Simulation summary

Within DFT-HSE06, substitutional F on the O site complexed with substitutional N on the O site in monoclinic ZrO2 in P2_1/c, no. 14 (charge +1, spin 1/2, on the O site with 3 Zr at a mean 2.09 Å and the O site with 3 Zr at a mean 2.09 Å, about C1 symmetry, nucleus: Zr with 6 O at 2.06 to 2.30 Å and 1 N at 2.15 Å, 2.15 Å from the atom with the most spin) (remark: this charge is never the stable one; the isotropic part lacks core polarization) is found to have a ⁹¹Zr anisotropic hyperfine coupling constant b (A∥ = a + 2b) of -1.80 MHz. W on Hf's site next to interstitial H in HfZrO4 in Pc (polar orthorhombic phase, Hf and Zr in alternate (001) planes, charge -2, spin 1/2, about C1 symmetry, nucleus: Zr with 7 O at 2.05 to 2.22 Å, 3.44 Å from the atom with the most spin) was studied in DFT-HSE06 (remark: hardly checked against measurements for such a metal; the isotropic part lacks core polarization), where its ⁹¹Zr anisotropic hyperfine coupling constant b (A∥ = a + 2b) equals -0.56 MHz.